At the transition-state theory on r2SCAN+rVV10 level, the reaction [C2H5S]* + HfCl4 → Cl* + [C2H5S]HfCl3* at a full inhibitor layer of ethanethiol (bound by EtSH → C2H5S* + ½ H2; 6.1 per nm²), less one molecule per cell, on clean (110) surface of tungsten (10 Pa gas pressure, 1.48 nm² cell) (remark: not checked against measurements; from a constrained structure, not a true saddle; the product can fall back, so it assumes a further step that takes 1 s; the separated products may be too high; the top may be a constrained point on the way into the layer; with estimated vibrations) shows a log10 of the net rate per site in s⁻¹ at 150 °C, for this reaction in the absence of competing ones of -0.3, a log10 of the net rate per site in s⁻¹ at 250 °C, for this reaction in the absence of competing ones of -0.5 and a log10 of the net rate per site in s⁻¹ at 350 °C, for this reaction in the absence of competing ones of -2.2.
According to transition-state theory on ωB97M-V//r2SCAN+rVV10, the reaction BuCCH → C6H9* + H* (by C-H scission, opening one of the surface's Si-O bonds; BuCCH = 1-hexyne) on model SiOCH: methylated a-SiO<sub>2</sub>, 2.8 Si-CH<sub>3</sub> nm⁻², 1.4 OH nm⁻² (10 Pa gas pressure, 1.45 nm² cell) (remark: r2SCAN+rVV10 missed its lab check on sticking probabilities; one patch of a glass that a learned potential made; the product can fall back, so it assumes a further step that takes 1 s; the slab may have a lower form; with estimated vibrations) has a log10 of the net rate per site in s⁻¹ at 150 °C, for this reaction in the absence of competing ones of -22.6, a log10 of the net rate per site in s⁻¹ at 250 °C, for this reaction in the absence of competing ones of -18.5, a log10 of the net rate per site in s⁻¹ at 350 °C, for this reaction in the absence of competing ones of -15.7 and a log10 of the net rate per site in s⁻¹ at 450 °C, for this reaction in the absence of competing ones of -13.8.